DFT results

With r2SCAN, we obtain for 6H-LiBa$_{3}$Ir$_{2}$O$_{9}$ a shear modulus of 40.0 GPa, a Young's modulus of 104 GPa, a Poisson ratio of 0.31, a density of 7.58 g/cm³, a hydrostatic bulk modulus of 89.3 GPa and a universal anisotropy index of 0.49.
Calculations on HfNbZn in Amm2 with r2SCAN yield a shear modulus of 27.4 GPa, a Young's modulus of 77.0 GPa, a Poisson ratio of 0.40, a density of 10.4 g/cm³, a hydrostatic bulk modulus of 130 GPa and a universal anisotropy index of 32.
Calculations on Ti$_{2}$Zn$_{2}$C in R$\bar{3}$m with r2SCAN yield a shear modulus of 37.1 GPa, a Young's modulus of 100 GPa, a Poisson ratio of 0.35, a density of 5.66 g/cm³, a hydrostatic bulk modulus of 113 GPa and a universal anisotropy index of 9.6.
With r2SCAN, we obtain for CoPdPt$_{4}$ in P4/mmm a shear modulus of 83.4 GPa, a Young's modulus of 224 GPa, a Poisson ratio of 0.35, a density of 17.9 g/cm³, a hydrostatic bulk modulus of 242 GPa and a universal anisotropy index of 0.78.
Calculations on LaYbSe$_{3}$ in Cmcm with r2SCAN+rVV10 yield a shear modulus of 27.0 GPa, a Young's modulus of 71.0 GPa, a Poisson ratio of 0.31, a density of 6.81 g/cm³, a hydrostatic bulk modulus of 62.7 GPa and a universal anisotropy index of 0.64.
Calculations on Fe(H$_{2}$PO$_{4}$)$_{2}$·2H$_{2}$O in P2$_{1}$/c with r2SCAN+U+rVV10 yield a shear modulus of 25.0 GPa, a Young's modulus of 64.3 GPa, a Poisson ratio of 0.29, a density of 2.53 g/cm³, a hydrostatic bulk modulus of 44.7 GPa and a universal anisotropy index of 0.95.
Calculations on NiAuBi2 in P-3m1 with r2SCAN yield a shear modulus of 26.3 GPa, a Young's modulus of 71.8 GPa, a Poisson ratio of 0.37, a density of 12.4 g/cm³, a hydrostatic bulk modulus of 89.2 GPa and a universal anisotropy index of 0.69.
Calculations on Rb$_{3}$Al$_{2}$H$_{9}$ in P6$_{3}$/mmc with r2SCAN yield a shear modulus of 10.6 GPa, a Young's modulus of 26.4 GPa, a Poisson ratio of 0.24, a density of 2.41 g/cm³, a hydrostatic bulk modulus of 17.2 GPa and a universal anisotropy index of 0.16.
Calculations on Ba₂ScAlSe₅ in Cmc2₁ with r2SCAN+rVV10 yield a shear modulus of 22.7 GPa, a Young's modulus of 57.9 GPa, a Poisson ratio of 0.28, a density of 4.90 g/cm³, a hydrostatic bulk modulus of 42.3 GPa and a universal anisotropy index of 0.91.
With r2SCAN+rVV10, we obtain for MnAsS$_{4}$ in C2/m a shear modulus of 26.6 GPa, a Young's modulus of 65.7 GPa, a Poisson ratio of 0.23, a density of 3.71 g/cm³, a hydrostatic bulk modulus of 30.1 GPa and a universal anisotropy index of 7.3.
Calculations on Sc$_{4}$BiPSe$_{2}$ in P2/m with r2SCAN yield a shear modulus of 51.6 GPa, a Young's modulus of 128 GPa, a Poisson ratio of 0.24, a density of 5.53 g/cm³, a hydrostatic bulk modulus of 81.2 GPa and a universal anisotropy index of 0.40.
With r2SCAN, we obtain for barium zinc diphosphate in P$\bar{1}$ a shear modulus of 32.5 GPa, a Young's modulus of 82.9 GPa, a Poisson ratio of 0.27, a density of 4.34 g/cm³, a hydrostatic bulk modulus of 55.1 GPa and a universal anisotropy index of 1.1.
Calculations on GaSnSe in R$\bar{3}$m with r2SCAN+rVV10 yield a shear modulus of 13.6 GPa, a Young's modulus of 35.0 GPa, a Poisson ratio of 0.29, a density of 5.26 g/cm³, a hydrostatic bulk modulus of 27.0 GPa and a universal anisotropy index of 0.24.
Calculations on La$_{2}$Nb$_{3}$Si$_{4}$ in P2$_{1}$/c with r2SCAN yield a shear modulus of 81.3 GPa, a Young's modulus of 200 GPa, a Poisson ratio of 0.23, a density of 6.31 g/cm³, a hydrostatic bulk modulus of 123 GPa and a universal anisotropy index of 0.06.
With r2SCAN, we obtain for La$_{2}$Co$_{2}$Te in P6$_{3}$/mmc a shear modulus of 29.5 GPa, a Young's modulus of 77.4 GPa, a Poisson ratio of 0.31, a density of 6.77 g/cm³, a hydrostatic bulk modulus of 68.1 GPa and a universal anisotropy index of 0.13.
Calculations on Ba$_{4}$PdCu$_{3}$ in Pmm2 with r2SCAN yield a shear modulus of 9.2 GPa, a Young's modulus of 23.5 GPa, a Poisson ratio of 0.28, a density of 5.42 g/cm³, a hydrostatic bulk modulus of 15.2 GPa and a universal anisotropy index of 3.0.
With r2SCAN, we obtain for Hf$_{4}$GaC$_{2}$Se in P$\bar{6}$m2 a shear modulus of 118 GPa, a Young's modulus of 283 GPa, a Poisson ratio of 0.20, a density of 11.5 g/cm³, a hydrostatic bulk modulus of 157 GPa and a universal anisotropy index of 0.01.
With r2SCAN+U, we obtain for Ba$_{2}$CuMgMn$_{2}$F$_{14}$ in P$\bar{1}$ a shear modulus of 26.2 GPa, a Young's modulus of 68.1 GPa, a Poisson ratio of 0.30, a density of 4.65 g/cm³, a hydrostatic bulk modulus of 55.2 GPa and a universal anisotropy index of 0.64.
With r2SCAN, we obtain for La$_{4}$Ir$_{2}$Pt in I$\bar{4}$2d a shear modulus of 18.2 GPa, a Young's modulus of 50.3 GPa, a Poisson ratio of 0.38, a density of 10.2 g/cm³, a hydrostatic bulk modulus of 69.6 GPa and a universal anisotropy index of 1.1.
With r2SCAN, we obtain for PdCuIn$_{4}$ in I422 a shear modulus of 23.0 GPa, a Young's modulus of 63.1 GPa, a Poisson ratio of 0.37, a density of 8.75 g/cm³, a hydrostatic bulk modulus of 83.5 GPa and a universal anisotropy index of 0.47.
With r2SCAN, we obtain for Y$_{8}$SiSe$_{3}$S$_{4}$ in R$\bar{3}$m a shear modulus of 51.7 GPa, a Young's modulus of 129 GPa, a Poisson ratio of 0.25, a density of 5.05 g/cm³, a hydrostatic bulk modulus of 86.6 GPa and a universal anisotropy index of 1.2.
Calculations on MgNi3Zn4 in P4/mmm with r2SCAN yield a shear modulus of 47.0 GPa, a Young's modulus of 125 GPa, a Poisson ratio of 0.33, a density of 7.58 g/cm³, a hydrostatic bulk modulus of 125 GPa and a universal anisotropy index of 3.1.
With r2SCAN, we obtain for Cu$_{4}$InSb in F$\bar{4}$3m a shear modulus of 25.3 GPa, a Young's modulus of 70.4 GPa, a Poisson ratio of 0.39, a density of 8.85 g/cm³, a hydrostatic bulk modulus of 109 GPa and a universal anisotropy index of 2.4.
Calculations on Ca$_{2}$RuIr$_{3}$Ge$_{4}$ in P$\bar{4}$m2 with r2SCAN yield a shear modulus of 41.4 GPa, a Young's modulus of 113 GPa, a Poisson ratio of 0.37, a density of 9.67 g/cm³, a hydrostatic bulk modulus of 144 GPa and a universal anisotropy index of 0.12.
With r2SCAN+rVV10, we obtain for Sr$_{2}$MgAs$_{2}$ in Ibam a shear modulus of 23.2 GPa, a Young's modulus of 59.6 GPa, a Poisson ratio of 0.28, a density of 4.12 g/cm³, a hydrostatic bulk modulus of 45.4 GPa and a universal anisotropy index of 1.0.
Calculations on Ba2NdNbO6 in Fm-3m with r2SCAN yield a shear modulus of 64.3 GPa, a Young's modulus of 167 GPa, a Poisson ratio of 0.30, a density of 6.28 g/cm³, a hydrostatic bulk modulus of 141 GPa and a universal anisotropy index of 1.1. Experiment gives Ba2NdNbO6 (Fm-3m) a density of 6.534 g/cm³.
With r2SCAN+U, we obtain for CoUO$_{4}$ in Imma a shear modulus of 56.7 GPa, a Young's modulus of 146 GPa, a Poisson ratio of 0.29, a density of 8.10 g/cm³, a hydrostatic bulk modulus of 113 GPa and a universal anisotropy index of 2.7.
Calculations on Re$_{3}$Fe$_{2}$ in P4$_{1}$32 with r2SCAN yield a shear modulus of 67.5 GPa, a Young's modulus of 188 GPa, a Poisson ratio of 0.39, a density of 16.8 g/cm³, a hydrostatic bulk modulus of 288 GPa and a universal anisotropy index of 0.01.
With r2SCAN, we obtain for Y$_{4}$Co$_{2}$Ga$_{5}$ in P2/m a shear modulus of 31.5 GPa, a Young's modulus of 82.7 GPa, a Poisson ratio of 0.31, a density of 6.11 g/cm³, a hydrostatic bulk modulus of 73.0 GPa and a universal anisotropy index of 1.7.
Calculations on Sr$_{4}$BiTe$_{3}$ in Pm$\bar{3}$m with r2SCAN+rVV10 yield a shear modulus of 16.7 GPa, a Young's modulus of 42.9 GPa, a Poisson ratio of 0.29, a density of 5.22 g/cm³, a hydrostatic bulk modulus of 33.9 GPa and a universal anisotropy index of 2.6.
Calculations on Li$_{5}$ReN$_{4}$ in Pmmn with r2SCAN yield a shear modulus of 49.6 GPa, a Young's modulus of 122 GPa, a Poisson ratio of 0.23, a density of 4.28 g/cm³, a hydrostatic bulk modulus of 76.2 GPa and a universal anisotropy index of 0.16.
Calculations on sodium bismuth double tungstate in I$\bar{4}$ with r2SCAN yield a shear modulus of 31.9 GPa, a Young's modulus of 84.5 GPa, a Poisson ratio of 0.32, a density of 7.61 g/cm³, a hydrostatic bulk modulus of 79.0 GPa and a universal anisotropy index of 0.77.